Simulation summary

At the PET-MAD-S 1.6 (machine-learned potential) level, the (010) surface of In5N2As2Sb (space group Cm) (4.0 Å film) shows a surface energy of 0.39 J/m2.

According to optPBE-vdW, GaAsO4(110) surface (space group C222_1) (film 15.0 angstroms in thickness) (remark: doubtful: it includes the strain energy of another functional's geometry) has a surface energy of 0.84 J/m2.

At the optB88-vdW level, the (100) surface of Mg3Rh2Zn4 (space group C2/m) (8.3 Å film) (remark: doubtful: it includes the strain energy of another functional's geometry) shows a surface energy of 1.65 J/m2.

At the MACE-MPA-0 (machine-learned potential) level, the (100) surface of Ca2SnO4 (space group Pbam) (14.3 Å film) shows a surface energy of 1.54 J/m2.

At the N12 level, IrBiO4(001) surface (space group P2_1/c) (film 11.0 angstroms in thickness) (remark: doubtful: it includes the strain energy of another functional's geometry) shows a surface energy of 0.70 J/m2.

According to MS-B86bl, MgScRhPt(110) surface (space group F-43m) (film 6.7 angstroms in thickness) (remark: doubtful: it includes the strain energy of another functional's geometry) has a surface energy of 1.55 J/m2.

According to GAM, Pb3Sn2S3Se2(110) surface (space group I4mm) (film 8.9 angstroms in thickness) (remark: doubtful: it includes the strain energy of another functional's geometry) has a surface energy of 0.15 J/m2.

At the PBEsol level, the (11-20) surface of Y2BiTe (space group R-3m) (8.7 Å film) shows a surface energy of 0.91 J/m2.